Simulation summary

## In2Ga2AlSb5 (Imm2)
BLYP results
remark: doubtful: it includes the strain energy of another functional's geometry
enthalpy of formation: -0.21 eV/atom

## Rb2PoCl6 (Fm-3m)
r²SCAN results
enthalpy of formation: -1.57 eV/atom

## IrCuAl2 (Cmme)
PET-OMAD-S (machine-learned potential) results
enthalpy of formation: -0.66 eV/atom

## MgLaCd2 (Fm-3m)
GGA-PBEsol results
enthalpy of formation: -0.34 eV/atom

## TaNbW8Mo2 (Cm)
GGA-PBEsol results
remark: doubtful: it relaxed to a cell whose proportions differ from the given one's by over 8%
enthalpy of formation: -0.06 eV/atom

## Ni5ZnSe (P4/mmm)
SevenNet-l3i5 (machine-learned potential) results
enthalpy of formation: -0.10 eV/atom

## IrNi2Ge4 (R-3m)
vdW-DF2 results
remark: doubtful: it includes the strain energy of another functional's geometry
enthalpy of formation: 0.10 eV/atom

## PdAu5 (Cmmm)
r²SCAN results
enthalpy of formation: -0.07 eV/atom

## GaAsO4 (I41/amd)
PBEsol+D3 results
enthalpy of formation: -1.38 eV/atom
experiment: GaAsO4 (P3121): formation enthalpy -240.6 kcal/mol (298 K)

## LaPt3P (P4mm)
LDA results
enthalpy of formation: -1.06 eV/atom

## TaIr (P4/mmm)
PET-OMat-S (machine-learned potential) results
enthalpy of formation: -0.59 eV/atom

## SrCl4 (P-1)
GGA-PBEsol results
enthalpy of formation: -1.55 eV/atom